crystal & space group & system & theory & distance between the slab's top and bottom atomic planes, not counting H [Å] & smallest separation between two non-hydrogen atoms [Å] \\
\hline
(111) diamond-cubic Ge surface & Fd$\bar{3}$m, No. 227 & H-terminated 6.7 Å slab & GGA-PBE & 4.038 & 2.471 \\
SiGe & Pmma & (001) surface, 5.5 Å film, hydrogen-capped & GGA-PBEsol & 4.038 & 2.368 \\